N_i-O_i in silicon-I (charge 0, spin 1/2, about Cs symmetry, nucleus: Si with 4 Si at 2.36 to 2.43 Å, 5.63 Å from the atom with the most spin) was studied in hybrid DFT (HSE06) (remark: this charge is never the stable one; the isotropic part lacks core polarization), where its ²⁹Si Fermi contact term equals -85.6 MHz and its ²⁹Si anisotropic hyperfine parameter b (with A∥ = a + 2b) equals -5.70 MHz.